Within GGA-PBEsol, CdAg2GeTe3S (P1) is found to have a ΔE_mix vs. I-4 Ag2CdGeTe4 and I-4 Ag2CdGeS4 of 15.48 meV/atom.